{"compound": "monoclinic Zr₂Ti₂N₃ (zirconium titanium nitride)", "space_group": "C2/m", "method": "HSE12", "calculated band gap [eV]": 0.00}
{"compound": "monoclinic MnRhCl₆ (manganese rhodium chloride)", "space_group": "C2", "method": "GW (G0W0 from r2SCAN)", "calculated band gap [eV]": 1.59}
{"compound": "monoclinic intermetallic TiV₅", "space_group": "C2/m", "system": "(110) surface plane, thickness t = 3.6 Å", "method": "hybrid DFT (HSE06)", "calculated band gap [eV]": 0.00}
{"compound": "WN2", "space_group": "P6422", "method": "HISS+SOC", "calculated band gap [eV]": 2.02}
{"compound": "tetragonal intermetallic LaCu₂GaSn", "space_group": "P4/nmm", "method": "hybrid DFT (HSE06)", "calculated band gap [eV]": 0.00}
{"compound": "ZrNb2CN2", "space_group": "P-3m1", "system": "(10-10) surface, 10.9 Å film", "method": "hybrid DFT (HSE06)", "calculated band gap [eV]": 0.00}
{"compound": "trigonal InSiTe₃", "space_group": "P3̄1m", "system": "ultrathin sheet, layer count 3", "method": "rev-vdW-DF2", "calculated band gap [eV]": 0.41}
{"compound": "monoclinic In₂Ga₂S₃Se", "space_group": "Cm", "method": "SCAN", "calculated band gap [eV]": 1.32}
{"compound": "monoclinic BiTeSe₄", "space_group": "P2/m", "system": "ultrathin sheet, 1L", "method": "HSE06+D3(BJ)", "calculated band gap [eV]": 0.00}
{"compound": "cubic intermetallic HfIrCoAl", "space_group": "F4̄3m", "system": "(110) surface plane, thickness t = 4.3 Å", "method": "hybrid DFT (HSE06)", "calculated band gap [eV]": 0.00}
{"compound": "triclinic Zn₂Si₂Bi₃P", "space_group": "P1", "method": "hybrid DFT (HSE06)", "calculated band gap [eV]": 0.36}
{"compound": "trigonal Y₂Cu₂GeSn", "space_group": "P3m1", "system": "(112̄0) surface plane, thickness t = 4.4 Å", "method": "HISS", "calculated band gap [eV]": 0.42}
{"compound": "monoclinic RaCoN₃ (radium cobalt nitride)", "space_group": "C2/m", "system": "(010) surface plane, thickness t = 6.7 Å", "method": "HISS", "remark": "doubtful: the run may have ended in a false, metastable or unconverged electronic or spin state", "calculated band gap [eV]": 0.00}
{"compound": "orthorhombic intermetallic Pt₃Ir₂Co", "space_group": "Cmmm", "method": "DFT (PBEsol)", "calculated band gap [eV]": 0.00}
{"compound": "orthorhombic BaAg₂Ge₂ (barium silver germanide)", "space_group": "Fmmm", "method": "DFT (r2SCAN)", "calculated band gap [eV]": 0.00}
{"compound": "orthorhombic MnIrCoSi (manganese iridium cobalt silicide)", "space_group": "Imm2", "method": "hybrid DFT (HSE06)", "calculated band gap [eV]": 0.00}